{"compound": "ScHfRuIr", "space_group": "Imm2", "method": "GGA-PBEsol", "computed band gap [eV]": 0.0}
{"compound": "Ba2MgBi2", "space_group": "Ibam", "method": "GGA-PBEsol", "formation enthalpy [eV atom⁻¹]": -0.8}